Simulation summary

1. H<sub>2</sub>TeO<sub>3</sub> (P1), at 5 GPa: r2SCAN meta-GGA hole mass (harmonic mean over directions) 2.087 m_e
2. Na<sub>2</sub>CO<sub>3</sub> (P6<sub>3</sub>/mmc), +4.5% biaxial strain in the (0001) plane: DFT (PBE) (remark: doubtful) hole mass (harmonic mean over directions) 2.416 m_e
3. Mg2GeO4 (Fd-3m): AM05 hole mass (harmonic mean over directions) 0.910 m_e
4. Hf<sub>3</sub>ZrSe<sub>8</sub> (C2/m): r2SCAN+rVV10 hole mass (harmonic mean over directions) 0.536 m_e
5. CsNaNb2O6 (P4/mmm): DFT (PBE) (remark: doubtful) hole mass (harmonic mean over directions) 0.997 m_e
6. Mg<sub>2</sub>CdCaS<sub>4</sub> (Cm): r2SCAN meta-GGA hole mass (harmonic mean over directions) 1.670 m_e
7. Ge<sub>3</sub>Sn<sub>3</sub>N<sub>8</sub> (Pm): r2SCAN meta-GGA (remark: doubtful) hole mass (harmonic mean over directions) 2.586 m_e
8. Sr<sub>2</sub>HfPbO<sub>6</sub> (Fm-3m): DFT-LDA (remark: doubtful) hole mass (harmonic mean over directions) 1.194 m_e
9. GaAl2B2N5 (Cm), -2% uniaxial strain along [001]: DFT (PBEsol) (remark: doubtful) hole mass (harmonic mean over directions) 0.881 m_e
10. Ca<sub>2</sub>PBr (P-6m2): revTPSS hole mass (harmonic mean over directions) 0.936 m_e
11. Sr<sub>2</sub>OCl<sub>2</sub> (Cmmm), at 6 GPa: DFT (PBEsol) (remark: doubtful) hole mass (harmonic mean over directions) 1.887 m_e
12. Ba2BiTaO6 (R-3), -1% biaxial strain in the (0001) plane: DFT (PBE) hole mass (harmonic mean over directions) 0.412 m_e, energy relative to the unstrained cell 2.340 meV/atom, mean in-plane stress, positive in tension -2.153 GPa